Calculated properties

slab of GaN(0001) passivated with OH on ¾ of its uppermost Ga atoms and H2O on the remaining ¼, etch step *Ga + *OH + HF(g) → *Ga-F + H2O(g) (HF turning OH into H2O), surface unit cell of 1.05 nm²; r2SCAN+rVV10 (remark: the polar slab has an unscreened field; the surface is metastable, as it has a lower form); Ga-F distance in the product between the atoms that were meant to bond: 3.45 Å